Simulation summary

According to DFT (PBEsol), Na4Cl3F (space group Pm-3m, cubic) (remark: doubtful: the cell and its end members may not have kept one structure) has a ΔH_mix relative to NaF (Fm-3m) and NaCl (Fm-3m) of 80.49 meV/atom.